Computed values

Compound  Symmetry  System  Theory  Remark  Result
β1-potassium hexafluorouranate(IV)  -  -  HSE06  -  net magnetic moment μ 0.22 Bohr magnetons per atom
RuNi3Cu4  Cmm2  -  HSE06  -  near-Fermi-level density of states (DOS, window half-width ≈ 0.2 eV) 0.347 states/eV per atom; spin polarization near E<sub>F</sub> -33.93 %; maximum local spin moment 1.588 μ_B
tetragonal VCoGe<sub>2</sub>  P4/nmm, No. 129  +1% equibiaxial strain in (001), other strain components zero  MS1  -  computed band gap E<sub>g</sub> 0.00 eV
triclinic Zn<sub>3</sub>Cd<sub>3</sub>S<sub>5</sub>Se  P1, No. 1  -  PBEsol  -  m<sub>h</sub>* (harmonic average over directions) 0.350 m_0
orthorhombic SrLuF<sub>5</sub>  Immm, No. 71  -  HSE06  -  density 4.350 g/cm³; mean nearest-neighbour distance 2.167 angstrom; lattice constant a 4.257 angstrom; cell parameter along the b axis 7.173 angstrom; c-axis lattice parameter 8.940 angstrom; Lu-site bond length averaged over the 6 nearest neighbours 2.137 angstrom
trigonal Al<sub>3</sub>B<sub>5</sub>P<sub>5</sub>As<sub>3</sub>  P3m1, No. 156  -  mBEEF  -  enthalpy of formation -0.21 eV atom⁻¹
trigonal Al<sub>2</sub>TeSe  P-3m1, No. 164  -  vdW-DF-cx  -  computed E<sub>g</sub> (direct) 1.465 eV
tetragonal Ti<sub>5</sub>Co<sub>4</sub>Al  P4/mmm, No. 123  biaxially strained by -3% in the (110) plane  PBEsol  -  lattice constant a 2.879 angstrom; c-axis lattice parameter 15.64 angstrom; density 6.443 g/cm³; mean nearest-neighbour distance 2.485 angstrom; shortest Al–neighbor distance in the first coordination shell 2.735 angstrom; longest Al bond length in the first coordination shell 2.879 angstrom
orthorhombic UBC (uranium borocarbide)  Cmcm, No. 63  -  PBEsol+SOC  -  mean atomic volume 11.5 Å^3/atom
monoclinic CsCrAs<sub>2</sub>S<sub>7</sub>  C2, No. 5  cell parameters taken from CsCrP<sub>2</sub>S<sub>7</sub>  r²SCAN  -  maximum local spin moment 2.809 μ_B
tetragonal Ba<sub>2</sub>OsN<sub>2</sub>  I4/mmm, No. 139  -  r²SCAN  -  electron band mass 0.19 m_0
CmO2  Fm-3m  -0.5% biaxial strain in the (111) plane  PBEsol+U  -  maximum local spin moment 6.449 μ_B
orthorhombic BaAg<sub>2</sub>  Cmmm, No. 65  -  PET-MAD-S 1.6 (machine-learned potential)  -  Debye temperature Θ<sub>D</sub> from the average sound velocity 168.9 K
hexagonal AuCoS<sub>2</sub>  P6<sub>3</sub>/mmc, No. 194  -  r²SCAN  -  lattice constant a 3.355 angstrom; c-axis lattice parameter 13.81 angstrom; density 7.897 g/cm³; mean nearest-neighbour distance 2.263 angstrom
V2CrRh9  P4/mmm  -  HSE06  -  computed band gap E<sub>g</sub> 0.00 eV
rhombohedral MgZnSe<sub>2</sub>  R3m, No. 160  -  r²SCAN  without LO-TO splitting  top zone-centre optical mode 329 cm⁻¹
NaBiS2  R-3m  started as P-3m1  PET-OMAD-S (machine-learned potential)  -  mean atomic volume 23.5 Å^3/atom
NiAs-type scandium monotelluride  P6<sub>3</sub>/mmc, No. 194  biaxially strained by -0.5% in the (10-10) plane  r²SCAN  -  near-Fermi-level density of states (DOS, window half-width ≈ 0.2 eV) 0.774 states/eV per atom; strain energy E<sub>s</sub> 0.572 meV per atom; average in-plane stress (tensile positive) -0.595 GPa
tetragonal NbW<sub>4</sub>Mo<sub>5</sub>  P4/mmm, No. 123  -  PET-OMat-S (machine-learned potential)  -  lowest zone-center optical phonon frequency (negative if imaginary) 56.15 cm⁻¹
monoclinic TaNbI<sub>6</sub>Br<sub>2</sub>  C2, No. 5  +1.5% strain along [010], no Poisson relaxation  LDA  -  computed E<sub>g</sub> (direct) 0.379 eV
tetragonal In<sub>2</sub>BiAs  P-4m2, No. 115  -  PBEsol  -  mean atomic volume 32.8 Å^3/atom
trigonal Nb<sub>3</sub>Cr<sub>3</sub>C<sub>2</sub>N<sub>4</sub>  P3m1, No. 156  -  WC  -  net magnetic moment μ 0.51 Bohr magnetons per atom
hexagonal Al<sub>3</sub>Y<sub>3</sub>AgCuZn  P-6, No. 174  -  r²SCAN  -  density 5.358 g/cm³; mean nearest-neighbour distance 2.761 angstrom; lattice constant a 7.131 angstrom; c-axis lattice parameter 4.113 angstrom; Al-site bond length averaged over the 12 nearest neighbours 3.015 angstrom
tetragonal BaFeCoP<sub>2</sub>  I-4m2, No. 119  -  PBEsol+DMFT  -  highest long-lived on-site d-electron moment in the paramagnetic (PM) phase 0.163 μ_B; maximum instantaneous local moment of a d shell 1.716 μ_B; ratio of the quasiparticle effective mass to the band mass 1.244